Computed values

1. hexagonal Pb<sub>3</sub>Cd<sub>3</sub>B<sub>4</sub>O<sub>12</sub> (space group P6<sub>3</sub>/m): r2SCAN meta-GGA Pb 6s electron count per atom (filled states) 1.8, centre of gravity of the occupied Pb 6s states with respect to the top of the valence band -5.56 eV, Pb 6p electron count per atom (filled states) 1.0, centre of gravity of the occupied Pb 6p states with respect to the top of the valence band -3.00 eV, Cd 4d electron count per atom (filled states) 9.9, centre of gravity of the occupied Cd 4d states with respect to the top of the valence band -6.42 eV
2. rhodonite (manganese(II) metasilicate): r2SCAN+U shifted to the HSE06 gap direct-transition absorption onset at α = 1 × 10⁴ cm⁻¹ 5.31 eV, calculated energy difference ΔE (absorption onset minus band gap) 1.04 eV, direct-transition absorption onset at α = 10 × 10⁴ cm⁻¹ 6.58 eV, direct optical absorption coefficient α at λ = 589 nm 0.00 per μm, ideal solar cell efficiency for a 0.5 μm thick absorber with direct absorption only 0.0 %